Simulation summary

r²SCAN run on Ag2In (P-6m2) (remark: doubtful) finished: electronic DOS in a window of about ±0.4 eV centered on the Fermi energy = 0.245 states/eV per atom